Simulation summary

MgHg2S3 (Cmc21), self-trapped hole by r²SCAN+rVV10 (remark: no self-trapped carrier was found) => E_ST 0.00 eV
monoclinic WO8P2 (C2/m), self-trapped hole (STH) by r²SCAN+rVV10 => E_ST 1.05 eV, height of the level above the top of the valence band 2.52 eV, structural distortion energy ΔE_dist 1.47 eV, hopping energy barrier E_hop 0.11 eV
tetragonal V2ZrCaO8 (I-4m2), excess electron self-trapped as a small polaron by r2SCAN meta-GGA => E_ST 0.11 eV, level depth from the CBM (E_CBM − E) 0.95 eV, structural distortion energy ΔE_dist 0.84 eV
orthorhombic P4ON6 (Pnnm), excess electron self-trapped as a small polaron by r2SCAN meta-GGA => E_ST 1.32 eV, level depth from the CBM (E_CBM − E) 3.89 eV, structural distortion energy ΔE_dist 2.57 eV, hopping energy barrier E_hop 1.07 eV